DFT results

With r2SCAN, we obtain for LaAu2As2 in Cmcm, No. 63 a distance between the nearest gold and arsenic atoms of 2.70 Å, an As–As nearest-neighbor distance of 2.93 Å and a distance between the nearest lanthanum and arsenic atoms of 3.11 Å.